compound; case; functional; remark; relative electronic energy of TS1 (Ge–O bond forming, separated reactants = 0) [kJ mol⁻¹]
aqueous cleavage of the Ge-O bond of Ge(GeH3)3-OH (a cluster model of germanium) by OH⁻; 3 further explicit waters, etchant at 1 mol/L, associative path; ωB97M-V/SMD//B3LYP-D4; "this method missed its lab check; no saddle was found, so a constrained structure stands in for it"; -28.9